Computed values

r²SCAN run on Ti3NbC2 (titanium niobium carbide) (R-3m, No. 166), N_i finished: interstitial nitrogen binding energy = 4.43 eV, excess volume of the cell with one added N atom over the pristine cell = 1.6 Å^3, M_tot(host cell + one N atom) − M_tot(host cell) = 0.00 μB
r2SCAN+rVV10 run on Li2Co3NbO8 (lithium cobalt niobium oxide) (P4332, No. 212), neutral V_O, under oxygen-rich conditions finished: formation energy = 4.2 eV
r²SCAN run on CuInGeSe4 (I-4, No. 82) finished: net magnetization = 0.0 Bohr magnetons per atom
r²SCAN run on ferroelectric lithium niobate, (11-23) facet finished: surface energy = 1.2 J/m^2
r2SCAN+U with independent particles and r2SCAN+U's gap, where absorption reaches 1 per μm run on Li12Fe4SbO3(HPO4)3(PO4)4(OH) (P1, No. 1), gap: own, wavelength: 589, thickness: 500 finished: E(α = 1 μm⁻¹) = 2.24 eV
r²SCAN run on Sr11CaLu24O48 (strontium calcium lutetium oxide) (Imm2, No. 44) finished: net magnetization = 0.0 Bohr magnetons per atom
HSE run on arsenopyrite-type FeAsTe finished: calculated band-gap energy = 1.5 eV
r2SCAN+rVV10 run on kesterite copper zinc germanium sulfide (I-4, No. 82) finished: volume = 18 Å3/atom